DFT results

formula  method  remark  Φm,eff [eV]
crystalline WAlC2 on amorphous ZrO2  DFT (r2SCAN)  a learned potential made the glass; this method failed its lab check  4.304
crystalline TiVC2/amorphous ZrO2, with 7 interfacial O atoms per nm²  DFT (r2SCAN)  a learned potential made the glass; this method failed its lab check  3.823
largely disordered CaRe on amorphous HfO2 with 7 O/nm² between them  DFT (r2SCAN)  a learned potential made the glass; this method failed its lab check  3.511
Ta3Cd on amorphous HfO2  DFT (r2SCAN)  a learned potential made the glass; this method failed a lab check: effective work function on HfO₂  3.724
MgRu on amorphous ZrO2  DFT (r2SCAN)  a learned potential made the glass; this method failed a lab check: effective work function on HfO₂  3.654
crystalline Nb3Zr on amorphous Al2O3 with 7 O/nm² between them  DFT (r2SCAN)  a learned potential made the glass; this method failed its lab check  3.996
OsY/amorphous HfO2  DFT (r2SCAN)  a learned potential made the glass; this method failed a lab check: effective work function on HfO₂  3.402
Ru3Mn on amorphous HfO2  DFT (r2SCAN)  a learned potential made the glass; this method failed a lab check: effective work function on HfO₂  4.254
BiNi/amorphous HfO2  DFT (r2SCAN)  a learned potential made the glass; this method failed a lab check: effective work function on HfO₂  4.294
crystalline Cr/amorphous HfSiO4, with 7 interfacial O atoms per nm²  DFT (r2SCAN)  a learned potential made the glass; this method failed its lab check  4.897
crystalline Mo/amorphous HfO2  DFT (r2SCAN)  a learned potential made the glass; this method failed its lab check  4.014
crystalline MoV/amorphous ZrO2, with 2 interfacial O atoms per nm²  DFT (r2SCAN)  a learned potential made the glass; this method failed its lab check  3.994
AgCu/amorphous HfO2  DFT (r2SCAN)  a learned potential made the glass; this method failed a lab check: effective work function on HfO₂  3.935
crystalline Ti3HfN4/amorphous Al2O3, with 2 interfacial O atoms per nm²  DFT (r2SCAN)  a learned potential made the glass; this method failed its lab check  3.992
crystalline MoTaN2/amorphous HfSiO4, with 4.5 interfacial O atoms per nm²  DFT (r2SCAN)  a learned potential made the glass; this method failed its lab check  5.092
crystalline Zr3TiN4/amorphous Al2O3, with 7 interfacial O atoms per nm²  DFT (r2SCAN)  a learned potential made the glass; this method failed its lab check  5.127